First-principles data

amorphous In-Ga-Zn-O (In:Ga:Zn = 1:2:1), Ga atom (bonded to 5 O at 1.83 to 2.04 Å), pristine structure from quench run 5 by HSE06 on r2SCAN geometries (remark: such values missed their lab check; a learned potential made the glass; the sign means little, as η is near 1) → C_Q(⁷¹Ga) -10.0 MHz
H at the Σ9 (221)[1-10] symmetric tilt grain boundary in fcc Ir, interstitial, 4.51 solute atoms per nm² by PBEsol with spin–orbit coupling + Landauer transport (remark: the same calculation in r2SCAN missed its lab check on pure metals' clean boundaries; may not be converged) → solute contribution to the specific grain boundary resistance 0.044 fΩ m², Sharvin-corrected specific resistance 0.716 fΩ m², average probability of electron reflection 57.3 %, Landauer conductance per unit area 0.8002 ×10¹⁵ S/m²
a-InZnO (In:Zn = 5:1), O atom (bonded to 3 In; to 4 In without the defect; 3.39 Å from the defect) at an O vacancy (charge +2; the missing O was bonded to 3 In and 1 Zn; nearest metals Zn at 1.3 Å, In at 2.3 Å, In at 2.4 Å, In at 2.9 Å and Zn at 3.2 Å) by r2SCAN (remark: not checked against measurements; a learned potential made the glass; includes a lasting rearrangement of the glass; without the cell's charged background, about 0.2 eV higher per unit of positive charge; with the core hole its sign may differ) → O 1s binding energy shift without final-state effects, relative to the O average in the defect-free film -0.24 eV, initial-state ΔBE(O 1s) vs. the same atom without the defect -0.17 eV
gaseous PdCpH, name: (cyclopentadienyl)hydridopalladium by ωB97M-V//ωB97X-D3(BJ) → Pd 4d AO contribution to the excess-electron MO (optimized anion) 38 %, C 2p AO contribution to the excess-electron MO (optimized anion) 30 %, H 1s AO contribution to the excess-electron MO (optimized anion) 13 %, Pd 5s AO contribution to the excess-electron MO (optimized anion) 12 %, excess-electron orbital weight outside the occupied free-atom shells (relaxed anion) 6 %, rms radius of the anion orbital holding the extra electron after geometry relaxation 2.0 Å
amorphous In-Ga-Zn-O (In:Ga:Zn = 2:1:2), In atom (bonded to 4 O; to 5 O without the defect; 2.61 Å from the defect) at an O vacancy (charge +2; the missing O was bonded to 1 In, 1 Ga and 1 Zn; nearest metals Ga at 1.9 Å, Zn at 2.0 Å, In at 2.6 Å, Ga at 3.3 Å and Ga at 3.3 Å) by HSE06 on r2SCAN geometries (remark: such values missed their lab check, which had only other elements; a learned potential made the glass; includes a lasting rearrangement of the glass) → ¹¹⁵In quadrupolar coupling constant C_Q 285 MHz
Mg/Mo co-doped zinc-blende GaN (6.25% Mg and 2.08% Mo, as fractions of cation sites), stress-free, Ga₄₄Mg₃MoN₄₈ SQS supercell, one configuration by r2SCAN (remark: not checked against measurements) → a-axis lattice parameter 4.518 Å
amorphous In-Zn oxide (In:Zn = 1:5), Zn atom (bonded to 4 O; 2.55 Å from the defect) at interstitial H (charge +1; as a hydroxyl; nearest metals Zn at 2.4 Å, Zn at 2.5 Å, Zn at 2.5 Å, Zn at 2.6 Å and Zn at 2.6 Å) by HSE06 on r2SCAN geometries (remark: such values missed their lab check; a learned potential made the glass; includes a lasting rearrangement of the glass) → zinc-67 quadrupolar coupling C_Q 27.4 MHz
Ga on Si's site near the interface of Si3N4 on the polar faces of GaN, 2.8 Å into the amorphous Si3N4 from interface 2, the N face, (000-1), of GaN against Si3N4, at a site bonded to 4 N, Fermi level at the VBM of GaN, against α-Ga and Si by r2SCAN (remark: one site in one model; not checked against measurements) → defect formation energy E_f for q = -1 3.62 eV
elementary step CH₃OH(ads) → CH₃O(ads) + H(ads) on Mo(110) at a toluene precoverage of 1.1 nm⁻², slab cell with a surface area of 1.75 nm² by optB88-vdW//rev-vdW-DF2 (remark: the same calculation in rev-vdW-DF2 missed its lab check on clean surfaces' barriers; the clean surface's cell may differ in width) → difference in gas-referenced transition-state energy between the covered and clean surfaces (covered − clean) 0.08 eV
Co solute atom at a CSL interface of Rh(111) and Ti(0001), 1 solute per 1.00 nm², 16:13 surface unit cell match, twist angle 13.9°, Ti strain 1.6% and 1.6% by r2SCAN (remark: not checked against measurements; an idealized interface, with no sites tried inside the Ti; a lower structure may exist; the conductor would break within itself first) → ΔE_seg^s, bulk Rh substitutional site → Rh fracture surface (negative if segregation is favored) -0.23 eV
4H-SiC (space group P63mc), vacancy of C next to interstitial H, on the hexagonal site of C, net spin 0 μB at charge +3 and 1 μB at charge +2, in a metastable form at charge +3 by r2SCAN (remark: one charge is never the lowest (negative U); this method missed its lab check) → (2+/3+) thermodynamic transition level above the valence band edge 0.40 eV, (2+/3+) thermodynamic transition level below the conduction band edge 2.20 eV
gaseous W(CO)4(NH3), name: amminetetracarbonyltungsten by G0W0@ωB97X-D3(BJ)//ωB97X-D3(BJ) (remark: not checked against measurements) → vertical ionization energy from occupied level 1 (counted from the HOMO, degenerate levels as one) 7.3 eV, vertical ionization energy from occupied level 2 (counted from the HOMO, degenerate levels as one) 7.5 eV, vertical ionization energy from occupied level 3 (counted from the HOMO, degenerate levels as one) 13.2 eV, vertical ionization energy from occupied level 4 (counted from the HOMO, degenerate levels as one) 13.4 eV, vertical ionization energy from occupied level 5 (counted from the HOMO, degenerate levels as one) 13.8 eV, vertical ionization energy from occupied level 6 (counted from the HOMO, degenerate levels as one) 14.1 eV